Calculated properties

the reaction Hf(NH)F3* → HfNF3* + H* on Hf/N-terminated HfN(100)
functional: r2SCAN+rVV10//rev-vdW-DF2
remark: the same calculation in rev-vdW-DF2 missed its lab check; the barrier may be too low, as DFT didn't follow the whole path
E_a from the adsorbed reactant: 1.49 eV

elementary step CH₄* → CH₃* + H* on the Si-terminated (101̄2) surface of NbSi₂ at a preadsorbed Si coverage of 15.6 nm⁻², supercell area of 1.53 nm²
functional: RPBE//rev-vdW-DF2
remark: an adsorbed state may be short-lived; the layer has a lower arrangement that the search missed; the layer is metastable; the reactant is unbound in this method, so this means little
E_a from the adsorbed reactant: 1.99 eV

*CHCCC → *CCCC + *H on the Al/Ru-terminated RuAl(110) facet
functional: rev-vdW-DF2
remark: this method missed its lab check
E_a from the adsorbed reactant: 0.64 eV

decomposition of *Ir(CH₂CHCH₂)(CO)₃ to *Ir(CH₂CHCH₂)(CO)₂ and *CO on NH-modified Ir(211) (NH coverage 7.7 nm⁻²), supercell area of 1.82 nm²
functional: rev-vdW-DF2
remark: this method missed its lab check on clean surfaces' barriers; an adsorbed state may be short-lived; it may split as it lands
E_a from the adsorbed reactant: 0.01 eV